Simulation summary

Ni2In2O5 (C2/m) by r²SCAN+U -> ΔEf -1.53 eV/atom